Calculated properties

interstitial Hf in a-SiN:H with 20 at.% H, charge state +4, ground-state site in each structural model, averaged over models by DFT-r2SCAN (remark: this method missed its lab check; the glass is a bond-switching model) -> distance from Hf to its nearest atom 2.06 Å